Computed values

Formula	System	Theory	Remark	Part of the energy relative to the polar capacitor that comes from the two interfaces and the field [J/m²]
metal–insulator–metal stack (P42/nmc ZrO2 (100) film, TiN (111) electrodes with Ti termination, short-circuited)	8 cation planes thick, clamped to the polar phase's lattice, pseudocubic indices, fourfold axis in the plane along the polar phase's long axis, rock-salt TiN strained to fit the film, abrupt single-domain model	PBEsol on r2SCAN+rVV10 geometries	not checked against measurements; a band edge is near the Fermi level in r2SCAN+rVV10, so carriers may spill into the film	-0.30